## IrRh (P-6m2)
PET-OMAD-S (machine-learned potential) results
c$_{44}$: 122.1 GPa
polycrystalline Poisson's ratio ν (Hill average): 0.294
polycrystalline longitudinal sound velocity: 5.523 km/s
aggregate shear-wave velocity V$_S$: 2.985 km/s
elastic-constant Debye temperature T$_D$: 413.9 K

## Pb$_2$AlTaO$_6$ (Pmm2)
DFT (PBEsol) results
directionally averaged hole effective mass (harmonic mean): 0.460 m₀
modulus of rigidity (Hill average): 108.7 GPa
VRH Young's modulus: 273.4 GPa
polycrystalline Poisson's ratio ν (Hill average): 0.258
polycrystalline longitudinal sound velocity: 5.828 km/s

## VWRhAg (Pmmm)
DFT (PBEsol) results
bulk modulus: 244 GPa

## Hf$_4$Al$_2$CF (P$\bar{3}$m1)
DFT (r2SCAN) results
density of states within about 0.2 eV of the Fermi energy: 0.442 states/eV per atom

## LiAg2Sc3O6 (C2/m)
DFT (r2SCAN) results
frequency of the lowest Γ-point optical mode (negative values denote imaginary frequencies): 69.93 cm⁻¹
mean clamped-ion dielectric constant: 4.568
directionally averaged long-wavelength refractive index: 2.137

## CdHg$_2$ZnS$_4$ (I$\bar{4}$2m)
r2SCAN+rVV10+SOC results
computed band gap E$_g$: 0.75 eV

## TaNb5 (Cmmm)
MACE-MPA-0 (machine-learned potential) results
remark: without LO-TO splitting
maximum zone-center phonon frequency (no LO-TO splitting): 180 cm⁻¹

## KNa$_2$POS$_3$ (Cm), at 0.5 GPa
DFT (r2SCAN) results
cell volume per atom: 21.5 Å³ per atom

## RbLi₂SbBr₆ (R3̄), under biaxial strain of +1.6% in the (0001) plane
DFT (r2SCAN) results
cell volume per atom: 35.3 Å³ per atom

## Ca$_2$Ni$_3$Au (R$\bar{3}$m)
DFT (r2SCAN) results
formation energy from the elements: -0.28 eV per atom

## WMo2STe3Se2 (Cm), +3% biaxial strain in the (001) plane
BEEF-vdW results
elastic strain energy: 20.46 meV/atom
average in-plane normal stress (+ tensile, − compressive): 4.318 GPa

## Bi$_6$S$_2$Se$_2$Te$_5$ (C2/m)
rVV10 results
cell volume per atom: 33.2 Å³ per atom

## CdHgZn4S6 (P3m1)
PET-OMat-S+D3(BJ) (machine-learned potential) results
formation energy from the elements: -0.70 eV per atom

## AuAl (Pnma)
hybrid DFT (HSE06) results
density of states within about 0.2 eV of the Fermi energy: 0.203 states/eV per atom

## inverse Heusler Fe2CoSi (F-43m), +0.75% biaxial strain in the (001) plane
hybrid DFT (HSE06) results
remark: doubtful: the run may have ended in a false, metastable or unconverged electronic or spin state; without LO-TO splitting
maximum zone-center phonon frequency (no LO-TO splitting): 341 cm⁻¹

## Cu2ZnGeSeSTe2 (Cm)
hybrid DFT (HSE06) results
cell volume per atom: 23.8 Å³ per atom